Calculated properties

Within LDA (VWN), ZnNaHCl2 in Pmmm, #47 (remark: doubtful) is found to have a CBM effective mass of 0.77 m0.
Zr2TiHfO8 in I-42m, #121 was studied in r2SCAN, where its CBM effective mass equals 2.94 m0.
YCo4B in P6/mmm (no spin) was studied in PBEsol, where its average DOS within approximately ±0.4 eV of the Fermi level equals 1.419 states/eV per atom and its E − E(FM start) equals 37.75 meV per Co atom.
SnSiO4 in Cmmm, #65 ([001], [010] shear strain component = +2.25%) was studied in GW (G₀W₀@PBE), where its calculated band gap equals 4.31 eV.
Within PBE, SnCuNiCo in P21/m, #11 (-1.5% uniaxial strain parallel to [001]) is found to have an average DOS within approximately ±0.2 eV of the Fermi level of 0.964 states/eV per atom, a degree of spin polarisation around EF of -49.09 %, a largest atomic spin magnetic moment of 1.215 μ_B, a strain energy of 1.416 meV per atom and an applied uniaxial stress (σ > 0 for tension) of -2.323 GPa.
Within PBE, LaSiGeTaO8 in I-4m2, #119 (+1.5% biaxial (100) strain at constant perpendicular cell length) (remark: doubtful) is found to have a CBM effective mass of 2.34 m0.
NbTaK2O6 in P4mm, #99 (+2% equibiaxial strain in (001)) was studied in PBE (remark: doubtful), where its hole eff. mass (directional harmonic avg.) equals 1.596 m0.
Within r2SCAN, Ni2InLaO6 in R3, #146 is found to have an average DOS within approximately ±0.2 eV of the Fermi level of 0.096 states/eV per atom, a degree of spin polarisation around EF of 100 % and a largest atomic spin magnetic moment of 1.033 μ_B.
BiSb in R3m, #160 (+4.5% uniaxial strain parallel to [0001]) was studied in LDA (remark: without LO-TO splitting), where its highest optical phonon frequency at Γ equals 129 cm⁻¹.
Within rev-vdW-DF2, Si4C3Ge in P3m1, #156 is found to have a cell length a of 3.046 Å, a unit-cell parameter c of 13.37 Å, a calculated density of 3.416 g/cc and an average nearest-neighbor distance of 1.957 Å.
Within r2SCAN, AlIn7P7As in Pm, #6 is found to have a cell length a of 7.194 Å, a b of 4.153 Å, a unit-cell parameter c of 13.78 Å, a calculated density of 4.598 g/cc, an average nearest-neighbor distance of 2.509 Å and an interaxial angle β in the conventional cell of 100.0 °.
MgCa2TeO6 in Fm-3m was studied in PBE, where its CBM effective mass equals 0.38 m0.
Within WC, perovskite CrYO3 (-0.5% equibiaxial strain in (001)) (remark: not the ground state) is found to have a net spin moment of 0.60 μB per atom.
TiO2-II in Pbcn was studied in GFN1-xTB (tight binding) (remark: doubtful), where its CBM effective mass equals 4.17 m0. As measured, TiO2 (anatase, I41/amd) has an electron mass of 1 m_e (approximate).
TaVO5 in P2/m was studied in PBEsol (remark: doubtful: it relaxed to a cell whose proportions differ from the given one's by over 8%), where its E_form equals -2.53 eV/atom.
Within PBE, Ni3PdGe2Si2 in Pm, #6 (-1% equibiaxial strain in (001)) is found to have an average DOS within approximately ±0.2 eV of the Fermi level of 0.343 states/eV per atom, a strain energy of 1.822 meV per atom and a mean in-plane normal stress in the tension-positive convention of -2.035 GPa.
Within PBEsol, a 2D sheet of GaS (ε_biax = +3.6% in plane) is found to have a softest optical mode frequency at q = 0 (negative if unstable) of 70.02 cm⁻¹.
RbAgNiO2 in Cccm was studied in PBE+U, where its E_form equals -0.85 eV/atom.
Within PBE, MnMgSe2 in Cm, #8 (+1.5% equibiaxial strain in (001)) is found to have a mean atomic volume of 26.7 Å^3/atom.
Within PBEsol, In3Ag2Au3Pd4 in P-3m1, #164 is found to have an E_form of -0.31 eV/atom.
TiHfGe2Si2 in F222, #22 was studied in MACE-MPA-0 (machine-learned potential), where its K0 equals 138 GPa.
CoOsSb4 in P2/m, #10 was studied in LDA, where its calculated band gap equals 0.00 eV.
PdMoTe4 in P-3m1 was studied in rev-vdW-DF2, where its calculated band gap equals 0.00 eV.
WSe3 in P6/mmm, #191 was studied in PBE, where its average DOS within approximately ±0.4 eV of the Fermi level equals 0.734 states/eV per atom.
InGe in P63/mmc, #194 was studied in vdW-DF-cx, where its calculated band gap equals 0.00 eV.
2H-InCuO2 in P63/mmc, #194 was studied in WC, where its calculated minimum vertical band gap equals 0.736 eV.
tetragonal rutile SnO2 (+1.5% equibiaxial strain in (001)) was studied in PET-OMat-S (machine-learned potential), where its softest optical mode frequency at q = 0 (negative if unstable) equals 103.3 cm⁻¹.
Within PBE, Sn2GeTe3 in P-3m1, #164 (+2% [0001] uniaxial strain, lateral dimensions fixed) is found to have a calculated band gap of 0.00 eV.
Within PBEsol, ZnMg2O3 in Immm, #71 (-0.8% equibiaxial strain in (010)) is found to have a strain energy of 1.322 meV per atom and a mean in-plane normal stress in the tension-positive convention of -2.579 GPa.
ZrGeSiO6 in P2, #3 was studied in r2SCAN (remark: doubtful), where its hole eff. mass (directional harmonic avg.) equals 2.628 m0.
Within PET-OMAD-S (machine-learned potential), AlGaO3 in R32, #155 (+1.5% biaxial (0001) strain at constant perpendicular cell length) is found to have a strain energy of 7.123 meV per atom and a mean in-plane normal stress in the tension-positive convention of 8.060 GPa.
Within PBE, a 2D sheet of SnMoS4 is found to have an average DOS within approximately ±0.2 eV of the Fermi level of 0.383 states/eV per atom.